According to GGA-PBE, the (11-20) surface of B2NP (space group R3m) (4.3 Å film) (remark: doubtful: it includes the strain energy of another functional's geometry) has a surface energy per unit area of 0.95 J m-2.